{"formula": "RbBaBi", "sg": "Pnma", "case": "element: Ba", "xc": "r2SCAN, harmonic", "softest optical mode frequency at the Γ point (r2SCAN, negative for an unstable mode) [1/cm]": 31, "highest Γ-point phonon frequency without LO-TO splitting (r2SCAN) [1/cm]": 99, "r2SCAN frequency of the softest cell-doubling mode (imaginary shown as negative) [1/cm]": 18, "r2SCAN most negative phonon frequency (0 if no imaginary modes) [1/cm]": 0, "maximum phonon frequency (r2SCAN) [1/cm]": 108, "phonon DOS centroid (r2SCAN) [1/cm]": 62}
{"formula": "Ta5Ge3", "sg": "I4/mcm", "xc": "r2SCAN", "crystal density [g/cc]": 14.15, "formation energy ΔEcp relative to the most competing phases [meV/atom]": 21, "cohesive energy [eV atom⁻¹]": 6.82, "total DOS at the Fermi energy [per eV per atom]": 0.41}
{"formula": "Rb2Zr2O5", "sg": "C2/m", "xc": "HSE06", "theoretical minimum direct band gap [eV]": 5.26}
{"formula": "KMgHg2P", "sg": "P4/nmm", "xc": "r2SCAN+rVV10", "mean atomic volume [Å³ per atom]": 24.5}
{"formula": "Sr2PtSiC6", "sg": "P-6m2", "case": "wavelength: 633, thickness: 10", "xc": "PBEsol", "b* value": 32, "chroma √(a*² + b*²)": 32, "solar-weighted absorptance of a planar surface [%]": 44, "visible light transmission (VLT) at 10 nm film thickness [%]": 66, "hyperbolic bandwidth [eV]": 0.89, "polarization contrast in reflectance at 633 nm [points]": 46}
{"formula": "AlS", "sg": "R3m", "xc": "HSE06", "theoretical Eg [eV]": 2.21}
{"formula": "ScCuBe4", "sg": "P6/mmm", "xc": "r2SCAN", "magnetic moment [μ_B/atom]": 0.00}
{"formula": "CuBe3", "sg": "Pm-3n", "xc": "r2SCAN", "mean atomic volume [Å³ per atom]": 8.9}
{"formula": "Sn2(BO3)Br", "sg": "P321", "case": "gap: HSE06, wavelength: 589, thickness: 500", "xc": "r2SCAN+rVV10", "theoretical Kane energy parameter of the lowest vertical band-to-band transition [eV]": 1.53}
{"formula": "CaMg4Ge3", "sg": "P4/mmm", "case": "element: Ca", "xc": "PBEsol, harmonic", "lowest zone-centre optic phonon wavenumber calculated with PBEsol (negative when imaginary) [1/cm]": 44, "ω_max(Γ) (PBEsol, no NAC) [1/cm]": 290, "minimum phonon wavenumber over wave vectors that double the unit cell (DFT-PBEsol, negative when imaginary) [1/cm]": 19, "most negative imaginary-mode wavenumber calculated with the PBEsol functional (0 if none) [1/cm]": 0, "PBEsol highest phonon frequency ω_max [1/cm]": 307, "⟨ωph⟩ from PBEsol [1/cm]": 174}
{"formula": "CaNiAsH2", "sg": "P-6m2", "xc": "phonons alone in r2SCAN, at 300 K", "electron MFP at 300 K from r²SCAN [nm]": 9.5}
{"formula": "CsOs2B2", "sg": "I4/mmm", "case": "wavelength: 633, thickness: 10", "xc": "r2SCAN", "a* (redness/greenness)": -3, "b* value": -3, "chroma √(a*² + b*²)": 4, "solar-weighted absorptance of a planar surface [%]": 66, "visible light transmission (VLT) at 10 nm film thickness [%]": 57, "hyperbolic bandwidth [eV]": 0.88}
{"formula": "Zr2CSb", "sg": "P63/mmc", "xc": "a learned potential, quasi-harmonic to first order, on a structure that the potential relaxed and DFT didn't", "αL (directional avg., 300 K, ML potential) [ppm/K]": 7.2, "mean αL (ML potential, 300–1000 K) [ppm/K]": 7.9, "mean Grüneisen constant at 300 K using a machine-learned force field": 1.60, "MLIP-predicted isochoric thermal pressure coefficient at 300 K [MPa/K]": 3.22, "αa(300 K) from a machine-learned interatomic potential [ppm/K]": 5.8, "coefficient of thermal expansion in the b direction at 300 K calculated with a machine learning interatomic potential [ppm/K]": 5.8}
{"formula": "CuGaSeS", "sg": "I212121", "xc": "r2SCAN's bands fitted to HSE06's (with spin-orbit coupling)", "input bandgap (HSE06+SOC) [eV]": 1.72}
{"formula": "Cu2CdTiSe4", "sg": "I-42m", "xc": "r2SCAN+rVV10", "magnetic moment [μ_B/atom]": 0.00}
{"formula": "TlC2O2", "sg": "Fmm2", "xc": "r2SCAN+rVV10", "crystal density [g/cc]": 5.25, "cohesive energy [eV atom⁻¹]": 5.31}
{"formula": "Na5Co2Al3O10", "sg": "C2/m", "xc": "r2SCAN+rVV10", "theoretical Eg [eV]": 2.10}
{"formula": "CsPd6B2", "sg": "P-31m", "xc": "r2SCAN", "rms Fermi velocity [10⁵ m/s]": 8.01, "middle plasma frequency divided by the lowest": 2.8}
{"formula": "LiI·H2O", "sg": "Pmma", "xc": "r2SCAN+D4, averaged at 300 K", "direction-averaged hole mass [m_0]": 0.94}
{"formula": "YCuSi", "sg": "P63/mmc", "xc": "PBEsol", "phonon-limited electrical resistivity at 300 K in the lowest-resistivity direction [μΩ·cm]": 30.51, "ratio of the largest to the smallest principal resistivity": 2.56}
{"formula": "Na4WO5", "sg": "P-1", "xc": "r2SCAN+U", "mean atomic volume [Å³ per atom]": 11.9}
{"formula": "MgAu2", "sg": "I4/mmm", "xc": "r2SCAN", "smallest principal value of ħω_p [eV]": 7.78, "solar-weighted absorptance of a planar surface [%]": 21, "−ε1/ε2 at 633 nm": 2.25, "reflectivity R(λ = 633 nm) [%]": 85, "visible light transmission (VLT) at 10 nm film thickness [%]": 42}
{"formula": "scheelite-type CaZnF4", "xc": "HSE06", "theoretical Eg [eV]": 7.76}
{"formula": "RbAu5P2", "sg": "I4/mmm", "case": "element: Rb", "xc": "PBEsol, harmonic", "lowest zone-centre optic phonon wavenumber calculated with PBEsol (negative when imaginary) [1/cm]": -13, "ω_max(Γ) (PBEsol, no NAC) [1/cm]": 432, "minimum phonon wavenumber over wave vectors that double the unit cell (DFT-PBEsol, negative when imaginary) [1/cm]": -9, "most negative imaginary-mode wavenumber calculated with the PBEsol functional (0 if none) [1/cm]": -13, "PBEsol highest phonon frequency ω_max [1/cm]": 441}